DFT results

With RPBE, we obtain for an isolated W adatom on Ru(0001) under 1.5% biaxial tensile strain (remark: not checked against measurements) an activation energy for adatom hopping along the easiest direction of 0.594 eV. Calculations on a single Ni adatom on Si(100)-(2×1), with one H on each dimer atom with rev-vdW-DF2 (remark: the same calculation in r2SCAN+rVV10 missed its lab check on barriers; the adatom is metastable, as it's lower once it enters or rearranges the surface; it lies within the top layers, so is no ordinary adatom) yield an activation energy for adatom hopping along the easiest direction of 1.243 eV and an E_a for hopping along the second-fastest diffusion direction of 1.347 eV. With PBEsol, we obtain for a single Ru adatom on W(110) with Cr in a quarter of its top layer (remark: not checked against measurements; the added element's arrangement is assumed) an activation energy for adatom hopping along the easiest direction of 1.140 eV. Calculations on a single Cu adatom on C-covered Ir(111) (θ_C = 0.25 ML) with r²SCAN+rVV10 (remark: not checked against measurements; the added element's arrangement is assumed) yield an activation energy for adatom hopping along the easiest direction of 0.820 eV. Calculations on a single W adatom on a monolayer of W adopting the in-plane lattice of Mo(110) with PBEsol (remark: not checked against measurements; the added element's arrangement is assumed) yield an activation energy for adatom hopping along the easiest direction of 0.922 eV. Calculations on a single Ru adatom on bare TiN(100) with r²SCAN+rVV10 (remark: this method missed its lab check on barriers) yield an activation energy for adatom hopping along the easiest direction of 0.377 eV. Calculations on a single Cu adatom on a WSe₂ monolayer with HSE06//r²SCAN+rVV10 (remark: the same calculation in r2SCAN+rVV10 missed its lab check on barriers) yield an activation energy for adatom hopping along the easiest direction of 0.089 eV. With RPBE, we obtain for an isolated B adatom on Co(0001) (remark: the same calculation in r2SCAN+rVV10 missed its lab check on barriers) an activation energy for adatom hopping along the easiest direction of 0.133 eV. With r²SCAN+rVV10, we obtain for a single Al adatom on monolayer MoS2 under 1.5% of biaxial tension (remark: this method missed its lab check on barriers; may depend on the cell and k-mesh) an activation energy for adatom hopping along the easiest direction of 0.278 eV. Calculations on a single N adatom on Pt(111) with PBEsol (remark: the same calculation in r2SCAN+rVV10 missed its lab check on barriers) yield an activation energy for adatom hopping along the easiest direction of 0.855 eV. Calculations on a single Cu adatom on Ta(110) with Pt in a quarter of its top layer with PBEsol (remark: not checked against measurements; the added element's arrangement is assumed) yield an activation energy for adatom hopping along the easiest direction of 0.493 eV. Calculations on an isolated O adatom on Ti(0001) with RPBE (remark: the same calculation in r2SCAN+rVV10 missed its lab check on barriers) yield an activation energy for adatom hopping along the easiest direction of 0.642 eV.